First-principles data

## NbAlCaO₅ (C2/c)
r²SCAN results
hole mass (at 6° from the normal to the bc plane): 2.3 m_e
hole mass (at 6° from c): 2.7 m_e
hole mass (along b): 7.3 m_e

## C₁₄H₁₂F₂MnO₆ (P2₁/c)
r²SCAN+rVV10 results
hole mass (along b): 12 m_e

## In₂CuAgTe₄ (I4̄2m)
r²SCAN+rVV10 results
hole mass (in the ab plane): 0.48 m_e
hole mass (along c): 0.48 m_e

## LaTlNa₂F₈ (Pmmm)
r²SCAN results
hole mass (along b): 1.7 m_e
hole mass (along a): 8.2 m_e
hole mass (along c): 15 m_e

## Cs2PdI2Br2 (Pmm2)
r²SCAN+rVV10 results
hole mass (along b): 1.4 m_e
hole mass (along c): 2.3 m_e
hole mass (along a): 4.3 m_e

## AgLi₂PO₄ (I4̄2m)
r²SCAN results
hole mass (in the ab plane): 1.2 m_e
hole mass (along c): 12 m_e

## C₂₂H₂₀Ag₂F₆N₄O₆S₂ (P1̄)
r²SCAN+rVV10 results
hole mass (at 7° from c): 14 m_e

## SnCs₂IBr₃ (I4mm)
r²SCAN+rVV10 results
hole mass (in the ab plane): 0.11 m_e